Simulation summary

At the r2SCAN meta-GGA level, Mo$_2$Ir$_3$Co$_3$ (#187) shows an a-axis length of 5.366 Å and a unit-cell edge length c of 4.251 Å.

At the PET-OMAD-S (machine-learned potential) level, the (110) surface plane of Ba$_2$SrGa (#123) (t$_{film}$ = 5.8 Å) shows a specific surface energy of 0.3 J/m2.

At the rev-vdW-DF2 level, a two-dimensional structure of W$_3$MoS$_7$Se (#6) (2-layer stack) (remark: doubtful) shows an electron affinity χ of 4.1 eV.

At the vdW-DF2 level, the (10-10) surface plane of Pd$_5$Ni (#155) (t$_{film}$ = 5.4 Å) shows a vacuum work function of 5.0 eV.